Calculated properties

| Crystal | Symmetry | System | Method | Remark | Result |
|---|---|---|---|---|---|
| a-InGaZnO (In:Ga:Zn = 5:1:6) | - | O atom (of a hydroxyl; neighbours Zn at 1.94 Å (which has 4 O), Zn at 2.22 Å (5 O), In at 2.26 Å (6 O); H at 0.991 Å; 0.99 Å from the defect) at interstitial H (charge +1; as a hydroxyl; nearest metals Zn at 2.2 Å, Zn at 2.3 Å, Zn at 2.4 Å, In at 2.8 Å and In at 2.9 Å) | r2SCAN with a full core hole | such values missed their lab check; a learned potential made the glass | chemical shift of the O K absorption edge onset vs. the same atom with the defect absent 1.76 eV; change in oxygen K-edge X-ray absorption centroid energy from that of the same atom without the defect 0.78 eV |
| antimony on Si sites in the B20 CoSi(001) / Ti-terminated TiN(111) coincidence interface | - | substituting for Si 1.0 Å from the interface plane, one solute atom per 1.15 nm², matched at 6:15 surface cells, rotated by 0°, TiN strained by 1.5% and -2.4% | r2SCAN | not checked against measurements; an idealized interface, with no sites tried inside the TiN; the host has moments that may be an artifact; the interface was relaxed in a higher electronic state | E_seg relative to a substitutional site in bulk CoSi (negative if bound) -0.85 eV |
| S at an Al site of the [1-10] Σ9 (221) symmetric tilt grain boundary in NiAl with the CsCl structure | - | Al substitutional site, 2.2 Å off the boundary plane, 1 solute/0.74 nm² | r2SCAN | not checked against measurements | E_seg relative to a substitutional site in bulk NiAl (negative if bound) -1.24 eV |
| Ta at the Σ3 (111)[1-10] symmetric tilt grain boundary in bcc Mo | - | one solute atom per 0.69 nm² | r2SCAN | not checked against measurements | surface segregation energy from a substitutional site in bulk Mo, solute at its most stable site on either fracture surface (negative if bound) -0.06 eV |
| amorphous HfO2 with 6.7 OH per nm² | - | tetrakis(dimethylamido)hafnium adsorbed on a full inhibitor layer of benzenethiol (bound by PhSH + OH* → C6H5S* + H2O; 4.2 per nm²), less one molecule per cell,, 1.19 nm² cell, gas at 10 Pa | transition-state theory on r2SCAN+rVV10 | not checked against measurements; one patch of a glass that a learned potential made; with estimated vibrations | log₁₀ of the equilibrium fractional surface coverage of the undissociated molecule at 250 °C, reactions excluded -7.5 |
| oxygen-deficient Gd-doped rutile TiO2 (2 Ti-site Gd and 1 O vacancy in 16 f.u.) | - | lowest-energy configuration found, zero stress, space group P1 | r2SCAN+rVV10 | not checked against measurements; the rutile cell is partly reconstructed; the rutile cell can't hold a distortion that may lower it; 4f levels left out | fractional contribution of oxygen to the valence band edge 0.98; titanium character of the conduction-band-edge states 0.93; oxygen character of the conduction-band-edge states 0.06 |
| the gas-phase reaction Pt(OAc)2 → Pt(OAc) + OAc | - | - | ωB97M(2)//PBE0-D3(BJ) | not checked against measurements | bond dissociation enthalpy at 298 K 478.1 kJ/mol |
| amorphous InGaZnO4 of low density (5.53 g/cm³) | - | Zn atom (neighbours O at 1.82, 1.84 and 2.01 Å; nearest metal Zn at 2.90 Å; 2.44 Å from the defect) at an O vacancy (charge +2; the missing O was bonded to 2 Ga and 2 Zn; nearest metals Zn at 2.1 Å, Ga at 2.3 Å, Ga at 2.4 Å, Zn at 2.4 Å and Ga at 2.9 Å) | r2SCAN | such values missed their lab check; a learned potential made the glass; the sign means little, as η is near 1 | electric quadrupole interaction constant C_Q(⁶⁷Zn) 49.7 MHz; asymmetry ηQ of the quadrupole coupling tensor 0.88 |
| the gas-phase reaction Zr(OiPr)4 → ZrH(OiPr)3 + Me2CO | - | - | ωB97M-V | - | imaginary frequency of the transition state (absolute value) 112 cm-1; d(C-H) of the breaking bond in the transition state 2.134 Å; d(Zr-O) of the breaking bond in the transition state 2.344 Å; interatomic distance between zirconium and hydrogen in the transition state, for the bond that forms 1.935 Å |
| gas-phase reaction Sc(nPr)Cl2 → ScCl2 + nPr | - | - | r2SCAN-D4//PBE0-D3(BJ) | not checked against measurements | bond dissociation enthalpy at 298 K 270.2 kJ/mol |
| fcc Cu(111) / bcc Mo(110) junction | - | min. energy of 3 small samples, bottom → top, 10:8 in-plane cells, strain ε_max = 0.9%, twist θ = 6° between close-packed rows, ~50 at.% randomly swapped between the two interface planes | r2SCAN | this method missed its lab check; the mixing is imposed, and needn't be stable | work of adhesion (W_adh) between the lower copper and upper molybdenum slabs, including the energy to unmix the interface 2.27 J/m^2 |
| β-silicon nitride | - | native nitrogen interstitial, lowest-energy configuration for each charge state | r2SCAN | not checked against measurements | algebraically smallest eigenvalue of Pij, the elastic dipole tensor, in the +1 charge state with EF at the valence-band edge (positive if the crystal expands) 9.3 eV; median eigenvalue of Pij for q = +1 and EF = Ev (positive = lattice expansion) 18.0 eV; maximum principal elastic dipole, charge +1, EF − E_VBM = 0 (positive for expansion) 27.8 eV |
| reaction SiN(CH3)2* + H* → HN(CH3)2* + Si* on Si/Ti-terminated C54-TiSi2(131) (axes a < b < c) | - | - | RPBE//rev-vdW-DF2 | not checked against measurements | ΔrE for separately adsorbed species -0.39 eV |
| interface between SiO2 and Si(001) | - | Si dangling bond (backed by three Si, a model of the Pb1 centre) near the interface, 0.6 Å into the Si from interface 2, total charge 0, reaction: Si-H + NH3 → Si-NH2 + H2 | HSE06 | one path at one site in one model; an end point may not be fully relaxed; more than one step, with one saddle converged; not checked against measurements | back-reaction barrier, Eb,rev 1.52 eV |
| SiO2(101) (α-cristobalite, single SiOH: 4.9 nm⁻²) | - | C atom (in CH3; bonded to 3 H, and to O of the surface) of reacted CH2 (turned into CH3 (with H from the slab, on O)), surface concentration Γ = 0.61 nm⁻² | PBEsol ΔSCF on r2SCAN+rVV10 geometries | not checked against measurements; other products may be lower | ΔEB(C 1s) relative to C bound to 4 H in CH4(g) 1.43 eV |
| the reaction CH3I* → CH3* + I* on Ir(111) | - | - | optB88-vdW//rev-vdW-DF2 | not checked against measurements | ΔrE for separately adsorbed species -1.29 eV |
| HfF4(100) | - | reaction Hf(CO)2* + 4 F* → Hf vacancy + HfF4(CO)2(g) at a top Hf atom (originally bonded to 6 F), 1.52 nm² cell | rev-vdW-DF2//r2SCAN+rVV10 | not checked against measurements | desorption energy (E_des) of the etch product 2.84 eV |
| an O vacancy near the interface of monoclinic HfO2(001) on amorphous SiO2 | - | 0.8 Å into the monoclinic HfO2 from interface 2, total charge +1, reaction: H in the O vacancy → the vacancy + H on a nearby anion | r2SCAN | one path at one site in one model; not checked against measurements | forward activation energy 2.38 eV; back-reaction barrier, Eb,rev 0.30 eV; total-energy change from initial to final state 2.08 eV |
| zinc blende indium phosphide | F-43m | phosphorus monovacancy, charge +2, spin 1/2, about C3v symmetry, nucleus: In with 4 P at 2.55 to 2.59 Å, 3.99 Å from the atom with the most spin, mean of 3 alike | HSE06 | this charge is never the stable one; the isotropic part lacks core polarization | ¹¹⁵In HFC tensor principal value closest to zero 15.9 MHz; intermediate-magnitude principal value of the ¹¹⁵In hyperfine tensor 16.3 MHz; principal ¹¹⁵In hyperfine coupling constant of largest magnitude 22.1 MHz |
| decomposition of MoOCl3* into MoOCl2* and Cl* over the Mo/Si-terminated (110) facet of MoSi2 in its tetragonal phase | - | - | optB88-vdW//rev-vdW-DF2 | the same calculation in rev-vdW-DF2 missed its lab check | ETS − EIS, with the adsorbed reactant as initial state 0.34 eV; transition-state energy referenced to the vapour-phase reactant -4.23 eV |
| pristine Cu2O(111) | - | ordered monolayer of the thiol C4H10S (R-SH → RS* + H*, R = butyl, H* on a surface anion), Γ = 3.23 molecules nm⁻², 1/cell | BEEF-vdW on rev-vdW-DF2 geometries | this kind of calculation missed its lab check; such changes were mostly too negative; a non-stoichiometric surface may be more stable; includes a rearrangement of the surface | Φ_coated − Φ_uncoated (step in E_vac at zero band bending) -1.24 eV |
| amorphous In-Ga-Zn oxide (In:Ga:Zn = 1:1:2) | - | Zn atom (bonded to 4 O; to 5 O without the defect; 3.99 Å from the defect) at an O vacancy holding one H (charge -1; as H on metal; the missing O was bonded to 2 In and 2 Zn; nearest metals Zn at 1.6 Å, In at 1.9 Å, Zn at 2.3 Å, In at 2.8 Å and Zn at 3.5 Å) | HSE06 on r2SCAN geometries | such values missed their lab check; a learned potential made the glass; metals trap two of the electrons, and in HSE06 such forms are almost never as stable as charge +1; the sign means little, as η is near 1 | electric quadrupole interaction constant C_Q(⁶⁷Zn) 11.3 MHz |
| the reaction Si2H6* + Br* → SiH3SiH2* + HBr* on W(110) | - | - | RPBE//rev-vdW-DF2 | not checked against measurements; an adsorbate has partly split | ΔrE for separately adsorbed species 2.04 eV |
| an extra Al atom in borosilicate glass with four B to 15 Si | - | Fermi level at mid-gap | DD-PBE0 on r2SCAN geometries | not checked against measurements; the glass is a bond-switching model | stable charge state q 1 e |